Calculated properties

Formula, Space group, Theory, Volume per atom [Å^3/atom]
YTaC₂ (yttrium tantalum carbide), R3̄m, DFT-LDA, 12.6